Simulation summary

Q: What does DFT-LDA give for Ag<sub>2</sub>AlGaS<sub>4</sub> (C2/m, No. 12)?
A: The computed bandgap energy is 1.00 eV.

Q: What does DFT (r2SCAN) give for a neutral Cd vacancy in K2CdSn (Cmcm) (32-atom cell)?
A: The mean outward relaxation of the nearest neighbours around the defect is 0.303 Å and the largest displacement magnitude among host-lattice atoms is 0.303 Å.

Task: estimate the r2SCAN+SOC result for BaAu2GaGe (P4/nmm).
Answer: formation enthalpy -0.60 eV/atom

Task: estimate the DFT (r2SCAN) result for the (11-20) surface of Hf<sub>2</sub>GeN (P6<sub>3</sub>/mmc, No. 194) (slab thickness = 8.0 Å).
Answer: mean nearest-neighbour distance 2.292 Å, slab thickness d between the centres of the outermost atoms 6.390 Å and shortest interatomic distance 2.080 Å